Calculated properties

| formula | space group | case | theory | remark | result |
|---|---|---|---|---|---|
| aqueous half-reaction [TiCl3(OH)(H2O)2] + e⁻ ⇌ [TiCl3(OH)(H2O)2]⁻ | - | - | r2SCAN-D4/SMD//B3LYP-D4 with no outer waters and a literature proton hydration energy | the same calculation in ωB97M-V/SMD missed its lab check; the method's mean absolute error on like measurements is 0.26 V | standard reduction potential vs SHE -0.46 V |
| Si-H cleavage reaction between the HF2⁻ anion and SiGeSn in aqueous media (cluster model: Si(SiH3)(SnH3)(OH)-H) | - | 3 further explicit waters, etchant at 1 mol/L, associative path | LC-ωPBE-D3(BJ)/SMD//B3LYP-D4 | this method missed its lab check | Gibbs energy barrier at 25 °C (largest rise from the reactants or any minimum reached first) 66.4 kJ/mol; log10 of the Eyring rate per bond in s⁻¹ (25 °C, 1 mol/L of etchant) 1.2 |
| TiN | Fm-3m, No. 225 | S randomly substituted for N, 12.0 per 100 lattice sites, or 24% of the N sites | DFT-PBEsol | - | shortest distance from S to the nearest S 2.82 Å; shortest distance from S to the nearest N 2.88 Å; shortest distance from S to the nearest Ti 2.23 Å; shortest distance from N to the nearest N 2.90 Å; shortest distance from N to the nearest Ti 1.94 Å; shortest distance from Ti to the nearest Ti 2.55 Å |
| N on O's site near the interface of amorphous Al2O3 on amorphous InGaZnO4 | - | 2.7 Å into the amorphous InGaZnO4 from interface 2, at a site bonded to 1 Ga + 2 In + 1 Zn | DFT-r2SCAN | one site in one model; the glass itself may hold the carrier; the defect moves or rebonds away from this site; not converged with the cell's size; an unsure charge correction; the same calculation in HSE06 missed its lab check | transition level above valence band of amorphous InGaZnO4 (+5/+4) 0.49 eV |
| single In adatom on bare rutile TiO2(110) | - | unreacted with the surface | DFT-PBEsol | the same calculation in r2SCAN+rVV10 missed its lab check; depends on the slab's thickness | binding energy against the free atom (positive if bound) 2.68 eV |
| V_O–H complex near the Ge(001)/HfO2 interface | - | 0.4 Å into the amorphous HfO2 from interface 1, the upper (001) face of Ge against HfO2 | DFT-HSE06 | one site in one model; one charge is only metastable; the passivant doesn't stay bonded at the defect; includes a wider rearrangement of the stack; this method missed its lab check | transition level above valence band of Ge (+2/+1) -0.08 eV; transition level above valence band of Ge (+1/0) 1.58 eV; transition level above valence band of Ge (+1/-1) 0.81 eV |
| C-doped InAlP2 (P4̅m2), 6.25% C_P, 1.4×10²¹ cm⁻³ | - | ordered alloy, periodic array of neutral dopants, at the undoped r2SCAN lattice, no spin-orbit coupling | TASK on r2SCAN geometries | the same calculation in HSE06 missed its lab check | optical effective mass along c (undoped host with as many holes in rigid bands) 0.706 m_e; optical effective mass perpendicular to c (undoped host with as many holes in rigid bands) 0.662 m_e |
| product-side complex on the gas-phase ligand-exchange pathway from InF3 + GeH4 to InHF2 + GeH3F | - | singlet | PW6B95-D3(BJ)//ωB97X-D3(BJ) | not checked against measurements | enthalpy at 298 K relative to the separated reactants -111.7 kJ/mol |